Simulation summary

| crystal | space group | case | method | remark | result |
|---|---|---|---|---|---|
| neutral complex [Cu(OH)(H₂O)] in water | - | linear geom., spin mult. 1 | ωB97M-V/SMD//B3LYP-D4 with no outer waters | - | Wiberg bond index (WBI) between Cu and the hydroxo ligand 0.33; Cu–OH2 Wiberg bond index 0.19 |
| third intermediate in the aqueous cleavage of the Si-N bond of Si(NH2)2(OH)-NHSiH3 (a cluster model of silicon nitride) by H3PO4 with H3O⁺ | - | 3 further explicit waters, etchant at 1 mol/L, its parts already together, associative path; at this point: adduct | ωB97M-V/SMD//B3LYP-D4 | - | Wiberg bond index (WBI) for the Si-N bond to the departing group 0.46; IAO partial charge of the central Si 1.78 e; IAO-derived partial atomic charge on the N being displaced -0.93 e |
| a-SiO$_{2}$ (4.1 OH/nm²) | - | etch step (*O)SiF3 + SF4(g) → *OSF3 + SiF4(g) (SF4 breaking the last Si-O back bond; once the site has reacted with 2 HF), Si center with bond distances of 1.56, 1.57 and 1.57 Å to F and 1.60 Å to O before reaction, 1.60 Å bond cleaved, 1.45 nm² simulation cell | RPBE//r2SCAN+rVV10 | r2SCAN+rVV10 missed its lab check on barriers; one patch of a glass that a learned potential made; one site of one small amorphous model; the surface is metastable, as it has a lower form | E$_{act}$ (adsorbed reactants → TS) 1.01 eV; barrier height relative to the separated reactants 1.09 eV; activation energy E$_{a}$ of the reverse reaction from an intermediate -0.13 eV |
| H–Si(111) (one Si–H bond per surface Si) | - | band of the wag of CH2 bonded to C and N (3 modes per cell) at the reacting site after the step Si-H* + Hf(NEtMe)4 → Si-Hf(NEtMe)3* + HNEtMe, in-plane cell area of 1.2 nm² | rev-vdW-DF2 | the product may have lower forms | harmonic freq. (intensity-weighted avg.) 1325 cm-1 |
| C | Fd-3m, No. 227 | substitutional gadolinium impurity, q = -1 | DFT (r2SCAN) | - | off-center displacement of Gd 0.00 Å |
| amorphous InGaZnO$_{4}$ with a low mass density of 4.75 g cm⁻³ | - | O atom (bonded to 1 Ga and 2 Zn; 3.95 Å from the defect) at an O vacancy (charge +2; the missing O was bonded to 1 In and 2 Ga; nearest metals In at 2.0 Å, Ga at 2.7 Å, Ga at 3.0 Å, Ga at 3.2 Å and Ga at 3.7 Å) | DFT (r2SCAN) | such values missed their lab check; a learned potential made the glass; includes a lasting rearrangement of the glass | ¹⁷O QCC (C_Q) 3.99 MHz; asymmetry parameter η of the electric field gradient tensor 0.47 |
| amorphous phase of In-Ga-Zn-O with 1:1:2 cation stoichiometry | - | O atom (bonded to 1 In and 3 Zn; 2.62 Å from the defect) at an O vacancy (charge 0; the missing O was bonded to 2 In and 2 Zn; nearest metals Zn at 1.7 Å, In at 1.8 Å, In at 2.5 Å, Zn at 2.6 Å and Zn at 3.5 Å) | DFT (r2SCAN) | not checked against measurements; a learned potential made the glass; with the core hole its sign may differ | initial-state ΔBE(O 1s) vs. the O mean in the defect-free film 0.61 eV; initial-state O 1s core-level shift (CLS) from the same atom's binding energy in the pristine structure 0.16 eV |
| a free-standing (011) film of 8 cation layers cut from monoclinic (P21/c) ZrO2 | - | with 3 HCl taken up on each face per 38 Å² cell | r2SCAN+rVV10 | not checked against measurements | mean cation–anion bond length in cation layer 1 (numbered from the surface, average of the two faces) 2.241 Å; mean cation–anion bond length in cation layer 2 (numbered from the surface, average of the two faces) 2.156 Å; mean cation–anion bond length in cation layer 3 (numbered from the surface, average of the two faces) 2.140 Å; mean cation–anion bond length in cation layer 4 (numbered from the surface, average of the two faces) 2.138 Å |
| Al(CH$_{2}$CHCH$_{2}$)(CH$_{3}$)$_{2}$* → Al(CH$_{2}$CHCH$_{2}$)(CH$_{3}$)* + CH$_{3}$* on Al/Co-terminated CoAl(110) | - | - | rev-vdW-DF2 | this method puts whole depositions too far uphill; a bond is so stretched that an adsorbate may be little more than its pieces | reaction energy relative to isolated adsorbed species, without coadsorbate interactions -0.48 eV |
| β-Ga$_{2}$O$_{3}$ | - | sodium interstitial defect, most stable configuration on the diffusion path | hybrid DFT (HSE06) | not checked against measurements | lowest of the three principal elastic dipole components, charge +1, Fermi level pinned to the VBM (positive = lattice dilation) 3.0 eV; middle of the three eigenvalues of the elastic dipole P, charge state q = +1, Fermi level pinned at the VBM, P > 0 for expansion 13.1 eV; maximum eigenvalue of the elastic dipole tensor P$_{ij}$ for q = +1 and E$_{F}$ = E$_{VBM}$ (positive = expansive) 18.3 eV |
| nitrogen interstitial in the subsurface region of Rh(110) | - | 1.6 × 10¹⁴ N atoms/cm², most stable position in the 2.15–4.3 Å depth range | rev-vdW-DF2 | this method missed its lab check on pure metals | E$_{abs}$ = E(host + N) − E(host) − [E(NH$_{3}$, gas) − 3/2 E(H$_{2}$, gas)] 2.53 eV; E − E(N on surface) 1.95 eV |
| Si$_{2}$Ti | Fddd, No. 70 | free-standing 1.7 nm thick (001) film, lattice parameters ordered a < b < c, thickness 8 atomic layers, top face covered with an ordered layer of adsorbed fluorine at 5.1 atoms/nm², [1-10] transport at 300 K | RPBE on rescaled r2SCAN geometries | not checked against measurements | ballistic conductance per unit width at E − E$_{F}$ = -0.2 eV 10.8 G₀/nm; ballistic conductance per unit width at E − E$_{F}$ = -0.1 eV 9.84 G₀/nm; ballistic conductance per unit width at E − E$_{F}$ = +0.1 eV 9.51 G₀/nm; ballistic conductance per unit width at E − E$_{F}$ = +0.2 eV 9.93 G₀/nm |
| BiO$_{2}$Y$_{2}$ | I4/mmm, No. 139 | r2SCAN-optimized geometry | HSE06 + Boltzmann transport with a constant mean free path | the same calculation in r2SCAN missed its lab check; may not be converged; so anisotropic that a polycrystal's value can lie far from the mean; numerically unsure, as it hardly conducts in one direction | Hall carrier density at 295 K from the absolute value of the average Hall coefficient 1.91 ×10²² cm⁻³ |
| gaseous CHFClI | - | name: chlorofluoroiodomethane | r2SCAN-D4//ωB97X-D3(BJ) | this method's mean absolute error is over its lab check's limit | vertical IP 9.79 eV |
| pseudomorphic Nb on Ir(111) | - | 3 monolayers | r2SCAN+rVV10 | - | work function Φ 5.28 eV; shortest distance between the first layer and substrate Ir atoms 2.77 Å; first-layer Bader charge per atom 0.46 e; magnitude of the Hirshfeld spin moment per top-layer atom 0.00 Bohr magnetons; top-layer d-band center, ε$_{d}$ − E$_{F}$ 0.83 eV |
| HF adsorbed at 3.1 nm⁻² on hydroxylated bixbyite Y$_{2}$O$_{3}$(111) bearing 3.1 bridge-bonded OH per nm² | - | surface area of 1.94 nm² per cell | RPBE//r2SCAN+rVV10 | a rebuilt layer, which a real surface needn't reach | shift of the vacuum level from the unmodified surface, relative to the potential deep in the slab -0.36 eV |
| wurtzite ZnO(0001) capacitor with short-circuited Pt(111) electrodes | - | MFM stack with abrupt interfaces, single-domain FE of 8 cation layers, FCC platinum strained to the FE lattice, first layer at the contact with P directed away from the metal | r2SCAN+rVV10 | not checked against measurements | average cation charge from Bader analysis in cation layer 1 1.26 e; average cation charge from Bader analysis in cation layer 2 1.26 e; average cation charge from Bader analysis in cation layer 3 1.27 e; average cation charge from Bader analysis in cation layer 4 1.27 e; average cation charge from Bader analysis in cation layer 5 1.27 e; average cation charge from Bader analysis in cation layer 6 1.27 e |
| trimethylgallium adsorbed on an adsorbate-free Al(111) surface | - | coverage 0.91 per nm², reacted: split into GaC2H6 (on Al) and CH3 (on Al), 1 Ga-C bond opened | vdW-DF2 | the same calculation in r2SCAN+rVV10 missed its lab check; other products may be lower | ΔE$_{ads}$, reactive, from the gas phase (exothermic < 0) -0.62 eV |
| the gas-phase ion-pair formation e⁻ + Cu(OH) → Cu⁺ + OH⁻ + e⁻ | - | - | ωB97M-V//ωB97X-D3(BJ) | not checked against measurements | thermochemical threshold at 0 K 9.14 eV |
| CaSi$_{2}$ | R-3m, No. 166 | calcium self-interstitial, most favourable hollow-site position identified, excluding dumbbell configurations | RPBE + dilute-defect thermodynamics | not checked against measurements | E$_{f}$^eff (300 °C, stoichiometric) 3.73 eV; E$_{f}$^eff (300 °C, 0.2 at.% excess Ca) 2.11 eV; E$_{f}$^eff (300 °C, 0.2 at.% excess Si) 4.54 eV |
| O_i near the SiO$_{2}$/Si$_{3}$N$_{4}$ interface | - | d = 1.9 Å from interface 1 into a-SiO$_{2}$, bonding: 2 Si (q = +2), 2 Si (q = -2) | TASK | one site in one model; a metastable level in HSE06; includes a wider rearrangement of the stack; the defect moves or rebonds away from this site; the same calculation in HSE06 missed its lab check | defect level (0/-1) above E$_{V}$ of a-Si$_{3}$N$_{4}$ 2.71 eV |
| HO$_{2}$⁻-mediated Ge–H bond oxidation of the SiGe model cluster Ge(GeH$_{3}$)$_{2}$(SiH$_{3}$)–H in aqueous solution | - | 3 additional explicit water molecules, 1 M etchant, single-step oxidation | PBE0-D3(BJ)/SMD//B3LYP-D4 | this method missed its lab check | free energy of the pre-reaction complex with respect to the isolated reactants at 25 °C 13.8 kJ/mol; ΔG$_{TS}$ vs. isolated reactants (Ge–O + H–O formation, Ge–H + O–O scission, T = 25 °C) 101.7 kJ/mol; Gibbs free energy of the product complex relative to the separated reactants at 25 °C -330.8 kJ/mol |
| a-Ga-Zn-O (cation ratio Ga:Zn = 5:1) | - | Ga atom (bonded to 4 O; 3.76 Å from the defect) at interstitial H (charge -1; as H on metal; nearest metals Ga at 1.7 Å, Ga at 2.0 Å, Ga at 2.5 Å, Zn at 2.9 Å and Ga at 3.1 Å) | DFT (r2SCAN) | such values missed their lab check; a learned potential made the glass; usually not the lowest form at this charge | ⁷¹Ga quadrupolar coupling constant C_Q -14.6 MHz; asymmetry parameter η of the electric field gradient tensor 0.86 |
| precursor complex in the gas-phase ligand metathesis of NbF$_{5}$ with SiH$_{3}$N(CH$_{3}$)$_{2}$ yielding Nb(N(CH$_{3}$)$_{2}$)F$_{4}$ and SiH$_{3}$F | - | calculated as a singlet | r2SCAN-D4//ωB97X-D3(BJ) | not checked against measurements | enthalpy relative to the separated reactants at 298 K -101.9 kJ/mol |
| the gas-phase ion-pair formation e⁻ + GaMe2 → GaMe⁺ + CH3⁻ + e⁻ | - | - | B2GP-PLYP-D3(BJ)//ωB97X-D3(BJ) | not checked against measurements | thermochemical threshold at 0 K 9.19 eV |
| amorphous phase of In-Ga-Zn-O with 1:3:2 cation stoichiometry | - | O atom (bonded to 2 Ga and 1 Zn; 3.72 Å from the defect) at an O vacancy (charge +2; the missing O was bonded to 1 In and 2 Ga; nearest metals Ga at 2.2 Å, In at 2.6 Å, Ga at 3.0 Å, Zn at 3.4 Å and In at 3.5 Å) | DFT (r2SCAN) | such values missed their lab check; a learned potential made the glass; includes a lasting rearrangement of the glass | ¹⁷O QCC (C_Q) 5.11 MHz; asymmetry parameter η of the electric field gradient tensor 0.29 |
| interstitial O$_{2}$ in a-InGaZnO with In:Ga:Zn = 2:3:1 | - | averaged over sites bordering voids | DFT (r2SCAN) | a learned potential made the glass; not checked against measurements, and a related check on crystals missed | effective two-electron correlation energy (U_eff) -0.16 eV |
| Cu$_{2}$O (111) surface, no adsorbates | - | ligand transfer O* + NbF5 → O-NbF4* + F*, which hands F to a top Cu atom (originally bonded to 1 O), surface area of 1.24 nm² per cell | RPBE//r2SCAN+rVV10 | not checked against measurements | reaction energy referenced to the separated reactants 0.09 eV |
| interstitial O near the interface of HfO2/SiO2 on Si(001) | - | 1.1 Å into the amorphous SiO2 from interface 1, the upper (001) face of Si against SiO2, bonded to 2 Si at charge 0, bonded to 2 Si at charge -2 | HISS | one site in one model; the defect moves or rebonds away from this site; not converged with the cell's size; its depth differs with its charge; the same calculation in HSE06 missed its lab check | effective U for charge state -1 -9.53 eV |
| EtCOOH adsorbed on TiN(111), with a full layer of O in the places of the next N, and H on one O in three | - | molecular adsorption, coverage 1.08 nm⁻² | rev-vdW-DF2 | not checked against measurements; an idealized termination | E$_{ads}$ (negative for stable adsorption) -0.96 eV |
| Ce-doped polar orthorhombic (Pca2_1) ZrO$_{2}$ with Ce on 12.5% of cation sites, the dopants filling adjacent cation planes normal to the polar phase's c axis in turn | - | fully relaxed Zr$_{28}$Ce$_{4}$O$_{64}$ supercell | r2SCAN+rVV10 | - | unit-cell edge length a 5.305 Å; b 5.118 Å; c-axis lattice constant 5.138 Å |
| H$_{2}$ on clean MgO(100) | - | molecular adsorption, coverage 0.71 nm⁻² | HSE06-D3//r2SCAN+rVV10 | - | E$_{ads}$ (negative for stable adsorption) -0.12 eV |